Simulation summary

* wurtzite aluminum nitride, Al-on-N antisite defect, charge -1, spin 1/2, about Cs symmetry, nucleus: Al with 3 N at 1.91 to 1.92 Å and 1 Al at 2.27 Å, 2.27 Å from the atom with the most spin: DD-PBE0 on HSE06 geometries (remark: the isotropic part lacks core polarization) isotropic ²⁷Al HFCC -24.1 MHz, ²⁷Al dipolar hyperfine coupling b (A_∥ = a_iso + 2b) -1.09 MHz
* alpha-alumina (No. 167), complex formed by a Ge dopant on an Al site and a missing Al atom, charge -1, spin 1/2, about C1 symmetry, nucleus: Al with 6 O at 1.91 to 1.93 Å, part of the defect, 3.75 Å from the atom with the most spin: DD-PBE0 on HSE06 geometries (remark: the isotropic part lacks core polarization) isotropic ²⁷Al HFCC -0.31 MHz, ²⁷Al dipolar hyperfine coupling b (A_∥ = a_iso + 2b) 0.36 MHz